Computed values

compound	space group	system	theory	result
Ba6IrS2I3	C2/m	-	r2SCAN+rVV10	E_hull 4 meV/atom; E_coh 4.31 eV/atom; theoretical density 5.30 g/cc; SOC-corrected formation energy -1.679 eV/atom
barium bismuth oxide (Ba4Bi2O)	I4mm	electrons in the conduction band	HSE06 with spin–orbit coupling	highest power factor normalised by the relaxation time at 900 K with a Seebeck coefficient of magnitude no less than 100 microvolts per K 16 ×10¹⁰ W/(m K² s)
palladium telluride (Pd3Te8)	R-3	-	r2SCAN+rVV10	lowest plasmon excitation energy 17.35 eV
cerium cobalt boride (Ce3Co11B4)	P6/mmm	-	DFT (r2SCAN)	spin polarization at the Fermi level -43 %